DFT results

Calculations on amorphous SiO2 bearing 4.1 Si-CH3 per nm², with adsorbed C2H6 (molecular adsorption, coverage 0.69 nm⁻²) with r2SCAN+rVV10 (remark: not checked against measurements; one small patch, and a learned potential made the glass) yield an adsorption energy (negative if bound) of -0.31 eV.